Simulation summary

Crystal & Symmetry & Functional & Result \\
\hline
Ca2Pt3In5 & Cmc21, #36 & DFT-r2SCAN & Ca 3d PDOS at EF (states/eV/Ca atom) 0.36; Pt 5d PDOS at EF (states/eV/Pt atom) 0.26; In 5s PDOS at EF (states/eV/In atom) 0.075; In 5p PDOS at EF (states/eV/In atom) 0.48 \\
MgTi4Pt5 & P4/mmm, #123 & DFT-r2SCAN & Ti 3d PDOS at EF (states/eV/Ti atom) 0.81; Pt 5d PDOS at EF (states/eV/Pt atom) 0.19 \\
YSc2PtAu2In3 & Amm2, #38 & DFT-r2SCAN & Y 4d PDOS at EF (states/eV/Y atom) 0.57; Sc 3d PDOS at EF (states/eV/Sc atom) 0.72; Pt 5d PDOS at EF (states/eV/Pt atom) 0.13; Au 5d PDOS at EF (states/eV/Au atom) 0.057; In 5s PDOS at EF (states/eV/In atom) 0.021; In 5p PDOS at EF (states/eV/In atom) 0.34 \\
Zr2Pd2P3 & C2/m, #12 & DFT-r2SCAN & Zr 4d PDOS at EF (states/eV/Zr atom) 0.41; Pd 4d PDOS at EF (states/eV/Pd atom) 0.18; P 3p PDOS at EF (states/eV/P atom) 0.17 \\